DFT results

When neutral hydrogen in an interstitial position in MoSeTe [P-6m2] (supercell size: 24 atoms, reference: pure elements) is calculated with rev-vdW-DF2, the defect formation energy is 1.0 eV.
We ran MACE-MPA-0 (machine-learned potential) on neutral hydrogen in an interstitial position in W2MoS6 [Cm] (supercell size: 36 atoms, reference: pure elements) (remark: doubtful: it includes the strain energy of another functional's geometry) and found that its defect formation energy is 0.7 eV.
When a neutral vacant carbon site (4-fold site) in TaSiC2 [P6_3mc] (supercell size: 32 atoms, reference: pure elements) is calculated with DFT (PBE) (remark: doubtful: it includes the strain energy of another functional's geometry), the defect formation energy is 0.7 eV.
When neutral antisite tin on the silicon sublattice (next to 1 Si and 3 Sn) in Sn3Si5 [P-43m] (32-site supercell, μ_Sn at the Sn-rich limit) is calculated with DFT (PBE), the defect formation energy is 0.3 eV.
When a neutral Zn-on-Cd antisite (next to 3 Se and 1 Te) in Cd2Zn3SeTe4 [Cm] (30-atom cell, from the pure elements) is calculated with PET-OMat-S (machine-learned potential), the defect formation energy is 0.0 eV.
We ran DFT (PBE) on neutral antisite iridium on the palladium sublattice (7-fold site) in IrPd2NiGe2 [P2_1/m] (supercell size: 24 atoms, reference: pure elements) and found that its defect formation energy is 1.2 eV.
We ran DFT (PBEsol) on neutral interstitial tin in SnGe3Si2N8 [C2] (supercell size: 28 atoms, reference: pure elements) and found that its defect formation energy is 7.0 eV.
When a neutral O vacancy (site 1 of 3) in PbGe3O8 [Immm] (24-atom cell, from the pure elements) is calculated with SevenNet-l3i5 (machine-learned potential), the defect formation energy is 1.6 eV.
When neutral antisite ruthenium on the germanium sublattice in Ru4GeSi3 [R3] (supercell size: 32 atoms, reference: pure elements) is calculated with r2SCAN meta-GGA, the defect formation energy is 2.2 eV.
We ran DFT-LDA on a neutral Ti interstitial in TiSn2S4Se2 [P3m1] (36-atom cell, from the pure elements) (remark: doubtful: it includes the strain energy of another functional's geometry) and found that its defect formation energy is -2.3 eV.
When a neutral O interstitial in θ-Al2O3 [C2/m] (60-atom cell, O-rich) is calculated with DFT (PBE), the defect formation energy is 2.4 eV.
When a neutral Sn interstitial in SnZnSe2 [R3m] (28-atom cell, from the pure elements) is calculated with DFT-LDA (remark: doubtful: it includes the strain energy of another functional's geometry), the defect formation energy is 0.5 eV.